DFT results

Rh6CoCuGa8 [I4/mmm]
functional: r2SCAN
volumetric mass density: 10.10 g/cm3
average nearest-neighbor distance: 2.568 Å
a-axis lattice constant: 4.220 Å
c: 23.95 Å
mean separation ⟨d⟩ between cobalt and its 8 closest neighbors: 2.539 Å
mean separation ⟨d⟩ between copper and its 8 closest neighbors: 2.539 Å

MnPdGa2 [P4/mmm]
functional: LDA
magnetization M: 0.51 μB/atom

Nb2Ni [I4/mcm], (100) surface, 6.2 Å film
functional: LDA
remark: doubtful: it includes the strain energy of another functional's geometry
surface energy σ: 2.88 J/m²

Mo1 Rh5 V4 [P4/mmm], substitutional Nb impurity at the vanadium site (site 2 of 2), 25% Nb
functional: MGGAC
electronic DOS in a window of about ±0.4 eV centered on the Fermi energy: 0.939 states/eV per atom